First-principles data

indium arsenide InAs, S substitutional on As, charge +1, no free-carrier scattering, 1e20 defects/cm³, 300 K, relaxation-time approximation by PBEsol (partly with r2SCAN force constants) + T-matrix and Boltzmann transport (remark: the same calculation in r2SCAN missed its lab check on dopants that give free carriers; the defect's scattering is probably a little low; the host's gap nearly or wholly closes in this functional) => phonon frequency at 50% cumulative lattice thermal conductivity 0.96 THz, phonon mean free path at 50% cumulative thermal conductivity 330 nm
N$_2$_ad → 2 N_ad on Rh(111) with a preadsorbed Cl layer of 7.0 atoms nm⁻², 1.01 nm² cell by harmonic transition-state theory on rev-vdW-DF2 (remark: this method missed its lab check on clean surfaces' barriers; the layer rearranges into a higher form than its reference, and a lower one may exist) => decadic logarithm of the forward rate coefficient in s⁻¹ at 200 °C -24.5, decadic logarithm of the forward rate coefficient in s⁻¹ at 300 °C -18.6, decadic logarithm of the forward rate coefficient in s⁻¹ at 400 °C -14.5, log10 of the reverse rate coefficient in s⁻¹ per surface site at 300 °C, for unit coverages of the reacting species -5.1, log₁₀ of the reaction probability per gas-surface collision at 300 °C, without blocking by the layer -30.9
Si–N bond cleavage in Si(CH$_2$SiH$_3$)(OH)$_2$-NHSiH$_3$ (a cluster model of SiCN) by OH⁻ in aqueous solution, 3 further explicit waters, etchant at 1 mol/L, associative path by LC-ωPBE-D3(BJ)/SMD//B3LYP-D4 (remark: this method missed its lab check; ωB97M-V's Si-N barriers are far below those from measured etch rates) => ΔG‡ at 25 °C (maximum rise in G from the reactants or any prior minimum) 74.0 kJ/mol, log10 of the pseudo-first-order Eyring rate constant per bond in s⁻¹ at 25 °C and 1 mol/L etchant -0.2
pristine TiN(100), reaction Ru(chd)(CO)3 → C9H7O3Ru* + H* (by C-H scission, on the surface's metal atoms; Ru(chd)(CO)3 = tricarbonyl(1,3-cyclohexadiene)ruthenium) at a full inhibitor layer of bis(dimethylamino)dimethylsilane (bound by SiMe2(NMe2)2 → SiC4H12N* + C2H6N*; 1.1 per nm²), less one molecule per cell,, 1.78 nm² cell by optB88-vdW//r2SCAN+rVV10 (remark: not checked against measurements; other bonds change too) => reaction energy to the adsorbed products, relative to the separated reactants -0.21 eV
monoclinic (P21/c) Hf0.5Zr0.5O2 with Ce on 12.5% of the cation sites, clamped to the polar phase's (001) plane at +2% biaxial strain, in its own lowest orientation, one quasi-random Hf14Zr14Ce4O64 cell by r2SCAN+rVV10 (remark: not checked against measurements) => average low-frequency dielectric constant at constant strain 20.5, clamped out-of-plane static permittivity, with the long and twofold axes both in the film plane 23.0, average high-frequency dielectric constant ε$_∞$ 4.95, minimum principal static dielectric constant (clamped, constant strain) 17.8, intermediate principal value of the clamped static dielectric tensor 20.5, highest principal static relative permittivity at constant strain 23.0
pristine rutile TiO$_2$(110) after adsorption of 5.2 HCl/nm², 1.15 nm² cell by HSE06//r2SCAN+rVV10 (remark: a rebuilt layer, which a real surface needn't reach; sensitive to the slab's thickness) => vacuum-level shift ΔE$_{vac}$ from the unmodified surface, with the slab-interior potential as reference 0.49 eV
Mg-doped wurtzite ZnO with Mg on 50% of cation sites, (0001) film at +2% biaxial strain, one quasi-random Zn24Mg24O48 cell, lowest unconstrained path found for polarization reversal in 48 formula units by DFT (LDA) (remark: not checked against measurements) => polarization switching barrier 49.7 meV per formula unit
rhombohedral lithium niobium oxide LiNbO$_3$ (R3c, #161), LiNbO3-type structure, in shear on (0001) along [-1100], other stresses relaxed by DFT-PBEsol (remark: the same calculation in r2SCAN missed its lab check) => τ$_{ideal}$ (true shear stress, first peak) 10.3 GPa
an antiparallel bilayer of ZrSe2 on GaSe sliding from AbbA BaC to AbbA CbA stacking, sites lettered from the bottom, anions in capitals, strained to a common lattice by rev-vdW-DF2 (remark: not checked against measurements; sensitive to the choice of valence shells) => interlayer binding energy (in AbbA CbA stacking) 18.49 meV/Å², sliding barrier (out of AbbA CbA stacking) 28.79 meV per unit cell, sliding barrier per area (out of AbbA CbA stacking) 2.332 meV/Å², sliding barrier (out of AbbA BaC stacking) 5.68 meV per unit cell, peak interlayer shear stress (out of AbbA CbA stacking) 455 MPa
niobium-doped 2H-WS$_2$ (P63/mmc) at a doping level of 7.7×10²⁰ atoms/cm³ (4.17% W-site substitution), bulk layered crystal, periodic array of neutral dopants, at the undoped r2SCAN+rVV10 lattice, no spin-orbit coupling by HSE06 on r2SCAN+rVV10 geometries (remark: this method missed its lab check) => rigid-band optical mass of the undoped host at the same hole density 0.740 m_0, unscreened plasma frequency ħω_p (rigid-band model of the undoped host, same hole density) 1.19 eV
Mg-Ti co-doped wurtzite AlN with 8.33% Mg and 8.33% Ti on the cation sites, (0001) film at +3% biaxial strain, one quasi-random Al40Mg4Ti4N48 cell by DFT-PBEsol (remark: not checked against measurements) => ε$_⊥$^S (static, E ⊥ c) 9.74, clamped static relative permittivity along the c axis 13.36
the aqueous cleavage of the Sn-O bond of Sn(OH)3-OSn(OH)3 (a cluster model of SnO2) by NH3, 3 further explicit waters, etchant at 1 mol/L, a path on which the metal first binds the new group by r2SCAN-D4/SMD//B3LYP-D4 (remark: this method missed its lab check; the metal has fewer neighbors than in many solids, so may react far more easily than its film; the metal may hold too few waters; ωB97M-V's barriers on metals are below measured ones; forms with a further bridge, which can be much lower, were left out) => ΔG‡ at 25 °C (maximum rise in G from the reactants or any prior minimum) 58.2 kJ/mol, log10 of the pseudo-first-order Eyring rate constant per bond in s⁻¹ at 25 °C and 1 mol/L etchant 2.6
amorphous InGaZnO$_4$ with a low mass density of 5.53 g cm⁻³, O atom (bonded to 1 In, 1 Ga and 1 Zn; 2.70 Å from the defect) at an O vacancy (charge +2; the missing O was bonded to 2 In, 1 Ga and 1 Zn; nearest metals Ga at 2.2 Å, In at 2.3 Å, In at 2.6 Å, Zn at 3.7 Å and Zn at 3.7 Å) by HSE06 on r2SCAN geometries (remark: such values missed their lab check; a learned potential made the glass; includes a lasting rearrangement of the glass) => ¹⁷O C_Q 5.70 MHz
amorphous SiO$_2$ with 4.1 OH/nm², reaction O-H* + HfCp2Me2 → O-Hf(C5H5)2Me* + CH4 (HfCp2Me2 = bis(cyclopentadienyl)dimethylhafnium) at a full inhibitor layer of acetic acid (bound by AcOH + OH* → C2H3O2* + H2O; 3.4 per nm²), 1.45 nm² cell, gas at 10 Pa by transition-state theory on optB88-vdW//r2SCAN+rVV10 (remark: not checked against measurements; a spectator ligand has slipped on or left its metal; one patch of a glass that a learned potential made; the slab has a lower form; with estimated vibrations) => log10(net TOF / s⁻¹) at 150 °C, without competing reactions -9.5, log10(net TOF / s⁻¹) at 250 °C, without competing reactions -8.0, log10(net TOF / s⁻¹) at 350 °C, without competing reactions -7.0
Al2O3 on Al0.25Ga0.75N(0001), N atom (bonded to 1 Al at 1.91 Å and 3 Ga at 1.95 to 2.11 Å; 3.1 Å from the defect's centre; 6.2 Å into the Al0.25Ga0.75N from the interface at the N face (000-1) of Al0.25Ga0.75N) at an N vacancy (charge -1; 6.1 Å into the Al0.25Ga0.75N from the interface at the N face (000-1) of Al0.25Ga0.75N) in a stack by r2SCAN ΔSCF on HSE06 geometries (remark: atoms' shifts narrowly missed their lab check; one small model of the interface; the glass has partly ordered) => N 1s binding energy minus its average over interior sites of the Al$_{0.25}$Ga$_{0.75}$N without the defect -0.45 eV
clean Pt(111), reaction HfCl4 → HfCl3* + Cl* at a full inhibitor layer of (dimethylamino)trimethylsilane (bound by SiMe3(NMe2) → SiC5H14N* + ½ H2; 1.8 per nm²), 1.67 nm² cell, gas at 10 Pa by transition-state theory on r2SCAN+rVV10 (remark: not checked against measurements; from a constrained structure, not a true saddle; the inhibitors move aside, over an unknown barrier; the product can fall back, so it assumes a further step that takes 1 s; the top may be a constrained point on the way into the layer; with estimated vibrations) => log10(net TOF / s⁻¹) at 150 °C, without competing reactions -0.4, log10(net TOF / s⁻¹) at 250 °C, without competing reactions -0.7, log10(net TOF / s⁻¹) at 350 °C, without competing reactions -2.2
Te-alloyed polar Pca2₁ ZrO$_2$ with Te on 3.12% of cation sites, stress-free, one quasi-random Zr31TeO64 cell, uniform polarization reversal with oxygen crossing the cation planes, through Pbcm by DFT (LDA) (remark: not checked against measurements) => polarization switching barrier 137.7 meV per formula unit, energy difference between the reversed and initial states at fixed dopant positions 0.0 meV per formula unit, ½ΔP on switching, c-axis component 67.7 μC cm⁻²
reaction Ir(EtCp)(chd)(g) + 69/4 O2(g) → Ir(s) + 13 CO2(g) + 17/2 H2O(g), chd: 1,3-cyclohexadiene by ωB97M(2) with measured sublimation enthalpies (remark: the same calculation in ωB97M-V missed its lab check) => ΔH(298 K) of reaction -74.19 eV
an isolated pair of neutral Zn and Kr atoms, lowest electronic state found, positive if the Kr end is positive by scalar-relativistic r2SCAN => dipole moment at a separation of 0.25 Å 6.59 D, dipole moment at a separation of 0.3 Å 4.50 D, dipole moment at a separation of 0.35 Å 4.40 D, dipole moment at a separation of 0.4 Å 3.74 D, dipole moment at a separation of 0.45 Å 3.00 D, dipole moment at a separation of 0.5 Å 1.85 D
an isolated pair of neutral Sr and Lu atoms, lowest electronic state found, relative to the separate atoms by scalar-relativistic LDA (remark: not checked against measurements) => V(r = 2.4 Å) 0.986 eV, V(r = 2.6 Å) 0.246 eV, V(r = 2.8 Å) -0.205 eV, V(r = 3 Å) -0.409 eV
La-for-Al substitution in the Mo(110)/a-Al$_2$O$_3$/Mo(110) stack (excess O: 6.2 nm⁻²), 2.4 Å from the electrode's outer plane at interface 1, at a site bonded to 5 O, 8.9×10¹³ per cm² by LAK (remark: one site in one model; not checked against measurements) => formation energy at the electrode's Fermi level (against double hcp La and fcc Al) 0.71 eV
gas-phase reaction MoOF4 + Si(OCH3)(OSiH3)3 → MoO(OSi(OSiH3)3)F3 + CH3F, second reactant: a molecular model of a methoxy group; surface modeled: silica by ωB97M-V//ωB97X-D3(BJ) => Eckart tunneling coefficient of the highest-lying transition state at 100 °C 1.3, Eckart tunneling coefficient of the highest-lying transition state at 200 °C 1.2, Eckart tunneling coefficient of the highest-lying transition state at 300 °C 1.1, Eckart tunneling coefficient of the highest-lying transition state at 400 °C 1.1
F on N's site in a stack of monoclinic HfO$_2$(010) between TiN(001) electrodes with 3.7 more O per nm², in the electrode's outer plane at interface 1, at a site bonded to 5 Ti, 9.4×10¹³ per cm² by DFT-HSE06 (remark: one site in one model; not checked against measurements) => formation energy with E$_F$ at the electrode Fermi level, relative to F$_2$ and N$_2$ molecules -1.98 eV
a-Si$_2$N$_2$O with NH$_2$, OH and NH surface densities of 1.7, 3.4 and 3.4 nm⁻², reaction O-H* + SiH3Cl → O-SiH3* + HCl, 1.18 nm² cell by r2SCAN+rVV10 (remark: one patch of a glass that a learned potential made; the slab has a lower form) => Bader atomic charge of the O atom taking part in the reaction, at the transition state -1.52 e, Bader atomic charge of the H atom taking part in the reaction, at the transition state 0.64 e, Bader atomic charge of the N atom taking part in the reaction, at the transition state -1.62 e, Bader atomic charge of the Si atom taking part in the reaction, at the transition state 2.89 e, Bader atomic charge of the Cl atom taking part in the reaction, at the transition state -0.77 e
ethylenediamine-assisted hydrolysis of the Si–O bond in Si(OH)$_2$F-OSi(OH)$_3$ (SiO$_2$ cluster model) in aqueous solution, 3 further explicit waters, etchant at 1 mol/L, an alternative to the lowest path found, associative path by LC-ωPBE-D3(BJ)/SMD//B3LYP-D4 (remark: this method missed its lab check) => ΔG‡ at 25 °C (maximum rise in G from the reactants or any prior minimum) 45.8 kJ/mol
β-Si3N4(0001) with 6.0 Cl and 6.0 NH per nm², band of the antisymmetric Si-N stretch of NH bonded to two Si (mixed with the bend of NH bonded to two Si; motion of the slab's own bonds; 9 modes per cell), 1.5 nm² cell by DFT-PBEsol (remark: not checked against measurements) => IR intensity per cell with the field normal to the surface 8.6 km/mol
C at the bcc Mo Σ3(110) twist grain boundary, one solute atom per 0.84 nm² by DFT-PBEsol (remark: only its sign in r2SCAN was checked against measurements) => Rice-Wang change in work of separation per solute atom, solute at its most stable site on either fracture surface (negative if embrittling) -0.36 eV
intermediate in the aqueous cleavage of the Si-Cl bond of SiH3-Cl by water, 3 further explicit waters, in pure water, associative path; at this point: adduct by ωB97M-V/SMD//B3LYP-D4 => Wiberg bond order between the central Si and the leaving Cl 0.53, IAO-derived charge of the silicon center 0.87 e, charge of the departing Cl atom in the intrinsic atomic orbital basis -0.61 e, Wiberg bond index of the newly formed Si–O bond 0.38
vacancy of oxygen at the 180-degree domain wall on (010) in polar orthorhombic (Pca21) Hf$_{0.5}$Zr$_{0.5}$O$_2$, with the tetragonal pattern reversed and the polar layers in register, which is locally Pbca, cations ordered in planes that alternate along c, charge 0, defect at (0.25, 0.25, 0.25) of the non-polar parent's cell, 4-fold O site, one defect per 53 Å² of wall by LDA on r2SCAN+rVV10 geometries (remark: not checked against measurements) => defect–domain-wall binding energy (positive = attractive) 0.006 eV, magnitude of ΔE between the domains on either side of the wall 0.033 eV
isolated system of one neutral cadmium atom and one neutral hafnium atom, lowest electronic state found, spin-unrestricted by scalar-relativistic r2SCAN (remark: spin-contaminated, so the true ground state's may differ) => number of excess majority-spin electrons at a distance of 2.2 Å 2, number of excess majority-spin electrons at a distance of 2.4 Å 2
isolated system of one neutral hydrogen atom and one neutral indium atom, lowest electronic state found, spin-unrestricted by scalar-relativistic r2SCAN => number of excess majority-spin electrons at a distance of 1.2 Å 0.00, number of excess majority-spin electrons at a distance of 1.3 Å 0.00, number of excess majority-spin electrons at a distance of 1.4 Å 0.00
Nb at the (10-11)[1-210] symmetric tilt grain boundary in hcp Ru, substituting on the most open Ru site, one solute atom per 0.66 nm² by DFT-r2SCAN (remark: this method missed its lab check) => segregation energy ΔE$_{seg}$ from a bulk Ru substitutional site (negative if bound) -0.41 eV